| formula | symmetry | case | method | remark | highest power factor normalised by the relaxation time at 300 K [×10¹⁰ W/(m K² s)] | highest power factor normalised by the relaxation time at 600 K [×10¹⁰ W/(m K² s)] | highest power factor normalised by the relaxation time at 900 K [×10¹⁰ W/(m K² s)] |
|---|---|---|---|---|---|---|---|
| CaBi2O6 | P4_2/mnm, #136 | conduction electrons | r²SCAN + spin-orbit coupling | The undoped crystal's own electrons and holes change the coefficient by 10 μV/K or more up to 10¹⁸ per cm³ at 300 K, up to 10¹⁹ at 600 K and up to 10¹⁹ at 900 K, and the second set's often at heavier doping and lower temperature too. Those values hang on the gap, and on giving electrons and holes the same relaxation time. r2SCAN usually makes a gap too narrow. HSE06 gives these bands a gap of 0.99 eV | 2.0 | 5.3 | 9.5 |
| In2Te5 | C2/m, #12 | valence-band holes | r²SCAN + spin-orbit coupling | The undoped crystal's own electrons and holes change the coefficient by 10 μV/K or more up to 10¹⁹ per cm³ at 900 K, and the second set's often at heavier doping and lower temperature too. Those values hang on the gap, and on giving electrons and holes the same relaxation time. r2SCAN usually makes a gap too narrow. HSE06 gives these bands a gap of 1.07 eV | 14 | 31 | 45 |